Calculated properties

With r2SCAN+rVV10, we obtain for KSbTe2S6 [R3, rhombohedral] an energy above the ground-state hull of 59 meV atom⁻¹, an energy of cohesion of 3.01 eV atom⁻¹, a D_calc of 3.53 g/cc and a SOC-corrected formation energy of -0.282 eV atom⁻¹.

Calculations on Pb5GeBr12 [C2/m, monoclinic] with r2SCAN+rVV10 yield an average net Bader charge per Pb atom of 1.19 e, an average net Bader charge per Ge atom of 1.01 e and an average net Bader charge per Br atom of -0.58 e.

Calculations on LaMgZnIn2 [I-4m2, tetragonal] with r2SCAN yield a real permittivity ε′ at 633 nm of 0.82 and an imaginary part of the relative permittivity at 633 nm of 19.

Calculations on Ti2Ni3Si4 [Cmce, orthorhombic] with r2SCAN yield a minimum Ni–Si interatomic distance of 2.25 angstrom and a minimum Ti–Si interatomic distance of 2.68 angstrom.

Calculations on Nb4InC2Se [P-6m2, hexagonal] with r2SCAN yield a density of states at the Fermi level of 0.37 per eV per atom.

Calculations on KTlRuO4 [P-1, triclinic] with r2SCAN+rVV10 yield a net magnetic moment μ of 0.00 Bohr magnetons per atom.

With r2SCAN, we obtain for Sr2PtAu3 [Pmm2, orthorhombic] a density of states at the Fermi level of 0.33 per eV per atom.

With r2SCAN+rVV10, we obtain for Na2LiBiCl6 [R3, rhombohedral] a me* (∥ ab) of 3.4 m0 and a me* along c of 1.7 m0.